{"formula": "Ga-Zn-O in the amorphous phase (Ga:Zn at. ratio 5:1)", "case": "Ga atom (bonded to 4 O; 3.85 Å from the defect) at an O vacancy with one H 2.0 Å away (charge -1; as H on metal; the missing O was bonded to 3 Ga; the metals nearest to the vacant site are Ga at 1.2 Å, Ga at 1.5 Å, Ga at 2.9 Å, Ga at 3.3 Å and Ga at 3.5 Å)", "xc": "HSE06 on r2SCAN geometries", "remark": "such values missed their lab check; a learned potential made the glass; metals trap two of the electrons; includes a lasting rearrangement of the glass", "⁷¹Ga QCC (C_Q) [MHz]": -13.0}
{"formula": "amorphous In-Ga-Zn oxide (In:Ga:Zn = 1:4:1)", "case": "Ga atom (bonded to 5 O at 1.86 to 2.09 Å), defect-free, quenched sample 7", "xc": "r2SCAN with semicore states", "remark": "such values missed their lab check; a learned potential made the glass", "⁷¹Ga QCC (C_Q) [MHz]": -11.0}
{"formula": "Ga-Zn-O in the amorphous phase (Ga:Zn at. ratio 1:1)", "case": "Ga atom (bonded to 4 O at 1.83 to 1.86 Å) (the lower in coupling of 2 such), quenched sample no. 6, free of defects", "xc": "LAK on r2SCAN geometries", "remark": "such values missed their lab check; a learned potential made the glass", "⁷¹Ga QCC (C_Q) [MHz]": -8.7}
{"formula": "In-Ga-O in the amorphous phase (In:Ga at. ratio 1:5)", "case": "Ga atom (bonded to 5 O; 2.87 Å from the defect) at interstitial H (charge +1; as a hydroxyl; nearest metals Ga at 2.4 Å, In at 2.6 Å, Ga at 2.7 Å, Ga at 2.9 Å and Ga at 3.0 Å)", "xc": "r²SCAN", "remark": "such values missed their lab check; a learned potential made the glass", "⁷¹Ga QCC (C_Q) [MHz]": 16.8, "EFG tensor asymmetry": 0.32}
{"formula": "amorphous Ga2O3", "case": "Ga atom (bonded to 5 O; 3.58 Å from the defect) at an O vacancy holding one H (charge +1; as H on metal; the missing O was bonded to 3 Ga; nearest metals Ga at 1.9 Å, Ga at 2.0 Å, Ga at 2.4 Å, Ga at 2.8 Å and Ga at 3.6 Å)", "xc": "HSE06 on r2SCAN geometries", "remark": "such values missed their lab check; a learned potential made the glass; the sign means little, as η is near 1", "⁷¹Ga QCC (C_Q) [MHz]": -20.4}
{"formula": "Ga-Zn-O in the amorphous phase (Ga:Zn at. ratio 2:1)", "case": "Ga atom (bonded to 4 O; 3.39 Å from the defect) at interstitial H (charge -1; as a hydroxyl; nearest metals Ga at 2.4 Å, Ga at 2.5 Å, Ga at 2.6 Å, Ga at 2.8 Å and Zn at 3.0 Å)", "xc": "r²SCAN", "remark": "such values missed their lab check; a learned potential made the glass; metals trap two of the electrons; includes a lasting rearrangement of the glass", "⁷¹Ga QCC (C_Q) [MHz]": 11.8, "EFG tensor asymmetry": 0.58}
{"formula": "amorphous In-Ga oxide (In:Ga = 1:2)", "case": "Ga atom (bonded to 4 O; 3.83 Å from the defect) at an O vacancy holding one H (charge -1; as H on metal; the missing O was bonded to 1 In and 2 Ga; nearest metals Ga at 1.5 Å, In at 1.6 Å, Ga at 2.3 Å, Ga at 3.3 Å and In at 3.4 Å)", "xc": "HSE06 on r2SCAN geometries", "remark": "such values missed their lab check; a learned potential made the glass; metals trap two of the electrons, and in HSE06 such forms are almost never as stable as charge +1", "⁷¹Ga QCC (C_Q) [MHz]": 10.8}